First-principles data

transition-state theory on rev-vdW-DF2//r²SCAN+rVV10 predicts that the reaction SiCl4(g) → SiCl3* + Cl* (dissociative adsorption) at the two atoms of the upper terrace's last dimer (bare Si and bare Si) on otherwise H-covered Si(001)-2×1 with rebonded SB steps (4.73 nm² cell) (remark: r2SCAN+rVV10 missed its lab check on barriers; a barrierless path may exist) has a lg(k/s⁻¹), adsorbed state → TS, at 800 °C of 10.5 and a lg(k/s⁻¹), adsorbed state → TS, at 1000 °C of 10.8.

transition-state theory on rev-vdW-DF2//r²SCAN+rVV10 gives the reaction H* + H* → H2(g) (recombinative desorption) at two top atoms that surface each other across a trough (Ge-H and Ge-H) on hydrogen-terminated Si(110) surface (1.25 nm² cell) (remark: r2SCAN+rVV10 missed its lab check on barriers) a log10(k/s⁻¹) at 400 °C of 2.0, a log10(k/s⁻¹) at 600 °C of 4.9, a log10(k/s⁻¹) at 800 °C of 6.8 and a log10(k/s⁻¹) at 1000 °C of 8.0.

transition-state theory on rev-vdW-DF2//r²SCAN+rVV10 predicts that the reaction Zn (adatom) + Ga (top layer) → Zn (top layer) + Ga (adatom) (an adatom's exchange into the top layer) on clean GaAs(110) (1.35 nm² cell) (remark: not checked against measurements) has a log10(k/s⁻¹) at 400 °C of 5.0, a log10(k/s⁻¹) at 550 °C of 6.4 and a log10(k/s⁻¹) at 700 °C of 7.4.

transition-state theory on rev-vdW-DF2//r²SCAN+rVV10 predicts that the reaction Si2H6(g) → Si2H5* + H* (dissociative adsorption) at the two atoms of one dimer (bare Si and bare Si) on clean Si(001)-2×1, with one C atom just under the site (2.36 nm² cell) (remark: r2SCAN+rVV10 missed its lab check on barriers) has a lg(k/s⁻¹), adsorbed state → TS, at 800 °C of 10.4 and a lg(k/s⁻¹), adsorbed state → TS, at 1000 °C of 10.6.

transition-state theory on r²SCAN+rVV10 gives the reaction SiH2Cl* → SiHCl* + H* (decomposition of an adsorbed fragment; the group's H moves to a surface Ge atom that is bonded to its site, and its Si atom bonds to a surface Ge atom that is bonded to its site) at neighbouring atoms of two dimers in one row (Ge-SiH2Cl and Ge-Cl) on Ge(001)-(2×1) with no spectator adsorbates around the reaction site (2.56 nm² cell) (remark: this method missed its lab check on barriers; a state with two lone dangling bonds may have a lower, spin-polarized form) a log10 of the rate coefficient in s⁻¹ for crossing the barrier from the path's starting point at 300 °C of 6.7, a log10 of the rate coefficient in s⁻¹ for crossing the barrier from the path's starting point at 400 °C of 7.6 and a log10 of the rate coefficient in s⁻¹ for crossing the barrier from the path's starting point at 500 °C of 8.3.

transition-state theory on rev-vdW-DF2//r²SCAN+rVV10 predicts that the reaction O-H* + O-Si(nPr)Cl2* → (O)2Si(nPr)Cl* + HCl (later ligand exchange; following O-H* + Si(nPr)Cl3 → O-Si(nPr)Cl2* + HCl; the grafted Si is bonded to one O of the surface) on amorphous SiO₂ surface bearing 4.1 OH groups per nm² (1.45 nm² cell) (remark: r2SCAN+rVV10 missed its lab check on barriers; a higher saddle may lie on the way; one patch of a glass that a learned potential made) has a log10(k/s⁻¹) at 100 °C of -3.8, a log10(k/s⁻¹) at 200 °C of -0.6, a log10(k/s⁻¹) at 300 °C of 1.5 and a log10(k/s⁻¹) at 400 °C of 3.0.

transition-state theory on ωB97M-V//r²SCAN+rVV10 predicts that the reaction O-H* + SiH3(NSi2H6) → O-SiH3* + disilazane (first ligand exchange) on hydroxylated monoclinic HfO₂(-111) with 2.3 terminal and 2.3 bridging OH/nm² (1.31 nm² cell) (remark: r2SCAN+rVV10 missed its lab check on barriers; a more strongly bound state lies off this path; other bonds change too; the products lie above the transition state) has a lg(k/s⁻¹), adsorbed state → TS, at 100 °C of 6.8, a lg(k/s⁻¹), adsorbed state → TS, at 200 °C of 7.9, a lg(k/s⁻¹), adsorbed state → TS, at 300 °C of 8.6 and a lg(k/s⁻¹), adsorbed state → TS, at 400 °C of 9.1.

transition-state theory on r²SCAN+rVV10 predicts that the reaction OH* + aniline → NHPh* + H2O (surface group's replacement) on hydroxylated wurtzite ZnO(0001), with 5.6 bridging OH per nm² (1.08 nm² cell) (remark: not checked against measurements; a more strongly bound state lies off this path; the polar slab has an unscreened field; the product isn't quite the equation's; the products lie above the transition state) has a lg(k/s⁻¹), adsorbed state → TS, at 100 °C of 10.2, a lg(k/s⁻¹), adsorbed state → TS, at 200 °C of 10.6, a lg(k/s⁻¹), adsorbed state → TS, at 300 °C of 10.9 and a lg(k/s⁻¹), adsorbed state → TS, at 400 °C of 11.1.

transition-state theory on RPBE//r²SCAN+rVV10 gives the reaction N-H* + AlMe3 → N-AlMe2* + CH4 (first ligand exchange) on AlN(10-10) with adsorbed NH₂ (one per top Al) and H (one per top N) (0.93 nm² cell) (remark: r2SCAN+rVV10 missed its lab check on barriers; a higher saddle may lie on the way; other bonds change too) a lg(k/s⁻¹), adsorbed state → TS, at 100 °C of 1.0.

transition-state theory on r²SCAN+rVV10 gives the reaction O-H* + HfCl4 → O-HfCl3* + HCl (first ligand exchange) on beta-Si₃N₄ (0001) surface, 6.0 OH/nm² + 6.0 NH/nm² (1.50 nm² cell) (remark: this method missed its lab check on barriers; a lower path may exist; the products lie above the transition state) a lg(k/s⁻¹), adsorbed state → TS, at 400 °C of 3.7.

transition-state theory on RPBE//r²SCAN+rVV10 predicts that the etch step *Ti + *OH + HF(g) + H2O(g) → *Ti-F + H2O(g) + H2O(g) (HF turning OH into H2O, with H2O as the proton's relay) on hydroxylated anatase TiO₂(001) with 4.7 terminal OH/nm² (1.28 nm² cell) (remark: not checked against measurements; the products lie above the transition state) has a log10 of the rate coefficient in s⁻¹ for crossing the activation barrier from the adsorbed state, 25 °C of -2.6, a log10 of the rate coefficient in s⁻¹ for crossing the activation barrier from the adsorbed state, 250 °C of 3.8 and a log10 of the rate coefficient in s⁻¹ for crossing the activation barrier from the adsorbed state, 600 °C of 7.2.

transition-state theory on rev-vdW-DF2//r²SCAN+rVV10 gives the etch step *AlF + *F → AlF2(g) (the Al is an adatom, and takes F from the terrace) on Al(111) with 3.6×10¹⁴ cm⁻² F adsorbed on the terrace (1.10 nm² cell) (remark: not checked against measurements; a lower path may exist; the products lie above the transition state; the saddle may be that of another motion) a log10(k/s⁻¹) for barrier crossing at 25 °C of 11.1 and a log10(k/s⁻¹) for barrier crossing at 250 °C of 11.9.

transition-state theory on r²SCAN+rVV10 predicts that the etch step *Cu + *I → CuI(g) (the Cu is an adatom, and takes I from the terrace) on Cu(100) with 1.0×10¹⁴ cm⁻² I adsorbed on the terrace (1.01 nm² cell) (remark: not checked against measurements; a higher saddle may lie on the way; the products lie above the transition state) has a log10(k/s⁻¹) for barrier crossing at 25 °C of 8.8, a log10(k/s⁻¹) for barrier crossing at 250 °C of 10.2 and a log10(k/s⁻¹) for barrier crossing at 600 °C of 11.0.

transition-state theory on RPBE//r²SCAN+rVV10 gives the reaction H* + H* → H2(g) (recombinative desorption) at neighbouring atoms of two dimers in one row (Si-H and Si-H) on H-covered Si0.75Ge0.25(001)-2×1, strained to the lattice of Si (−1.0%) (2.36 nm² cell) (remark: r2SCAN+rVV10 missed its lab check on barriers; one random arrangement of the alloy) a log10(k/s⁻¹) at 400 °C of -1.6, a log10(k/s⁻¹) at 600 °C of 2.1, a log10(k/s⁻¹) at 800 °C of 4.4 and a log10(k/s⁻¹) at 1000 °C of 6.0.

transition-state theory on HSE06-D3(BJ)//r²SCAN+rVV10 gives the reaction O-H* + CoCp2 → O-Co(C5H5)* + CpH (first ligand exchange) on hydroxylated α-Al₂O₃ substrate, (0001) face, bridging OH site density 15.3 nm⁻² (1.37 nm² cell) (remark: r2SCAN+rVV10 missed its lab check on barriers; a higher saddle may lie on the way; a lower path may exist; a spin crossing wasn't calculated; its electronic state is in doubt; the path was followed in a higher electronic state) a lg(k/s⁻¹), adsorbed state → TS, at 100 °C of -16.5, a lg(k/s⁻¹), adsorbed state → TS, at 200 °C of -10.3, a lg(k/s⁻¹), adsorbed state → TS, at 300 °C of -6.3 and a lg(k/s⁻¹), adsorbed state → TS, at 400 °C of -3.4.

transition-state theory on HSE06-D3(BJ)//r²SCAN+rVV10 with a ωB97M-V cluster correction predicts that the reaction H* + H* → H2(g) (recombinative desorption) at two top atoms that surface each other across a trough (Ge-H and Sn-H) on hydrogen-terminated Ge(110) surface (1.36 nm² cell) (remark: r2SCAN+rVV10 missed its lab check on barriers) has a log10(k/s⁻¹) at 300 °C of -0.9, a log10(k/s⁻¹) at 400 °C of 1.4 and a log10(k/s⁻¹) at 500 °C of 3.1.

transition-state theory on r²SCAN+rVV10 gives the reaction RuCp2 → Ru(C5H5)* + C5H5* (dissociative adsorption) on clean (111) surface of Rh (0.99 nm² cell) (remark: this method missed its lab check on barriers; a barrierless path may exist; a higher saddle may lie on the way; a lower path may exist; crowded by its periodic images; r2SCAN+rVV10's magnetism here may be an artefact; the saddle covers only a later part of the step; the saddle may be that of another motion) a log10 of the rate coefficient in s⁻¹ for crossing the barrier from the path's starting point at 100 °C of 11.7, a log10 of the rate coefficient in s⁻¹ for crossing the barrier from the path's starting point at 200 °C of 11.9, a log10 of the rate coefficient in s⁻¹ for crossing the barrier from the path's starting point at 300 °C of 12.1 and a log10 of the rate coefficient in s⁻¹ for crossing the barrier from the path's starting point at 400 °C of 12.2.

transition-state theory on HSE06-D3(BJ)//r²SCAN+rVV10 gives the reaction NH3(g) + CH3* → NH2* + CH4(g) (exchange with a surface group; the molecule's H atom bonds to the surface group's C atom, and the rest of the molecule stays on the surface) at a surface Sc atom next to Ga on H-precovered GaN(0001), reaction site excepted (H on three top atoms in four, a neighbouring Ga bears H, 1.05 nm² cell) (remark: not checked against measurements) a lg(k/s⁻¹), adsorbed state → TS, at 700 °C of 10.4, a lg(k/s⁻¹), adsorbed state → TS, at 900 °C of 10.8 and a lg(k/s⁻¹), adsorbed state → TS, at 1100 °C of 11.0.

transition-state theory on HSE06-D3(BJ)//r²SCAN+rVV10 gives the reaction Cl* + H* → HCl(g) (recombinative desorption) at neighbouring atoms of two dimers in one row (Si-Cl and Si-H) on otherwise clean Si(001)-2×1 in which one Sb atom replaces the first atom's dimer partner (2.36 nm² cell) (remark: r2SCAN+rVV10 missed its lab check on barriers; the products lie above the transition state; the saddle may be that of another motion) a log10(k/s⁻¹) at 400 °C of -5.9, a log10(k/s⁻¹) at 600 °C of -1.4, a log10(k/s⁻¹) at 800 °C of 1.5 and a log10(k/s⁻¹) at 1000 °C of 3.4.

transition-state theory on HSE06-D3(BJ)//r²SCAN+rVV10 gives the reaction H* + H* → H2(g) (recombinative desorption) at two bonded surface atoms (Ga-H and N-H) on +3.0% in-plane-strained GaN(10-10) with no spectator adsorbates (1.40 nm² cell) (remark: r2SCAN+rVV10 missed its lab check on barriers) a log10(k/s⁻¹) at 700 °C of 1.3, a log10(k/s⁻¹) at 900 °C of 3.4 and a log10(k/s⁻¹) at 1100 °C of 4.9.

transition-state theory on r²SCAN+rVV10 gives the etch step *Zr + *OH + HBr(g) → *Zr-Br + H2O(g) (HBr turning OH into H2O; once the site has reacted with 1 HBr) on bare monoclinic ZrO2(-111) (1.33 nm² cell) (remark: not checked against measurements) a log10 of the rate coefficient in s⁻¹ for crossing the activation barrier from the adsorbed state, 25 °C of 11.2, a log10 of the rate coefficient in s⁻¹ for crossing the activation barrier from the adsorbed state, 250 °C of 11.6 and a log10 of the rate coefficient in s⁻¹ for crossing the activation barrier from the adsorbed state, 600 °C of 11.7.

transition-state theory on ωB97M-V//r²SCAN+rVV10 predicts that the reaction CH3* + H* → CH4(g) (recombinative desorption) at two bonded surface atoms (Ga-CH3 and As-H) on otherwise clean GaAs(110) surface (1.35 nm² cell) (remark: r2SCAN+rVV10 missed its lab check on barriers; a higher saddle may lie on the way) has a log10(k/s⁻¹) at 400 °C of -0.1, a log10(k/s⁻¹) at 550 °C of 2.3 and a log10(k/s⁻¹) at 700 °C of 4.0.

transition-state theory on RPBE//r²SCAN+rVV10 gives the reaction H* + H* → H2(g) (recombinative desorption) at the two atoms of one dimer (Si-H and Si-H) on H-covered Si(001)-2×1, with one P atom in the nearest like top site that isn't bonded to the site (no H on P, 2.36 nm² cell) (remark: r2SCAN+rVV10 missed its lab check on barriers) a log10(k/s⁻¹) at 400 °C of -5.1, a log10(k/s⁻¹) at 600 °C of -0.8, a log10(k/s⁻¹) at 800 °C of 1.9 and a log10(k/s⁻¹) at 1000 °C of 3.7.

transition-state theory on RPBE//r²SCAN+rVV10 gives the reaction Cl* + H* → HCl(g) (recombinative desorption) at the two atoms of one dimer (Si-Cl and Sn-H) on 2×1-reconstructed Si(001), otherwise H-terminated (2.36 nm² cell) (remark: r2SCAN+rVV10 missed its lab check on barriers; the products lie above the transition state) a log10(k/s⁻¹) at 400 °C of 0.0, a log10(k/s⁻¹) at 600 °C of 3.0, a log10(k/s⁻¹) at 800 °C of 4.9 and a log10(k/s⁻¹) at 1000 °C of 6.2.